Simulation summary

α-cristobalite SiO2(101) with 4.9 single silanols per nm², adsorbed product of the step O-SiMe2(NMe2)* + H2O → O-SiMe2(OH)* + HNMe2 (earlier: SiMe2(NMe2)2 binds at O-H and loses NMe2 as HNMe2), coverage 0.61 per nm² by r2SCAN on r2SCAN+rVV10 geometries (remark: the product may have lower forms) => shift of the vacuum level by the adsorbate (relative to the adsorbate-free surface) -0.27 eV
OH- and H-passivated Si(100)-2×1 (one of each per dimer, OH lining one side of the row and H the other), reacted SiHCl3 (split into Cl2H2OSi (with OH from the slab, with no bond to the surface) and Cl (on Si)), adsorbed at a surface density of 0.85 × 10¹⁴ per cm² by r2SCAN on r2SCAN+rVV10 geometries (remark: other products may be lower) => shift of the vacuum level by the adsorbate (relative to the adsorbate-free surface) 0.52 eV
bare α-Al2O3(0001), adsorbed product of the step SiMe3(NMe2) → SiMe3* + NMe2*, coverage 0.73 per nm² by r2SCAN on r2SCAN+rVV10 geometries (remark: the product may have lower forms) => shift of the vacuum level by the adsorbate (relative to the adsorbate-free surface) 0.52 eV
pristine (-111) facet of m-HfO$_{2}$, adsorbed product of the step SiMe3(NMe2) → SiMe3* + NMe2*, adsorbed at a surface density of 0.76 × 10¹⁴ per cm² by r2SCAN on r2SCAN+rVV10 geometries (remark: the product may have lower forms) => shift of the vacuum level by the adsorbate (relative to the adsorbate-free surface) -0.64 eV